DFT results

Al$_5$W (space group P6$_3$22), 0.2 at% W above stoichiometry; PBEsol + dilute-defect thermodynamics (remark: the same calculation in r2SCAN missed its lab check on diffusion in compounds; a lower path may exist; may depend on the cell's size); effective activation energy for W interstitial-mediated diffusion in the basal plane at 300 °C (formation + migration) 5.65 eV